Computed values

r²SCAN+rVV10 gives HgCd4Se5 [R3m, #160] a shear modulus of 14 GPa and a Young's modulus of 39 GPa.
r2SCAN meta-GGA gives InGa7As8 [F-43m, #216] a density of 5.32 g/cm³, an energy above competing phases of 14 meV/atom and a cohesive energy of 3.26 eV/atom.
r²SCAN+U gives Ba2CuCr2F14 [C2/c, #15] a volume of 14 Å³ per atom.
DFT (PBEsol) predicts that InSnBi [I4_1md, #109] has a volume of 37 Å³ per atom.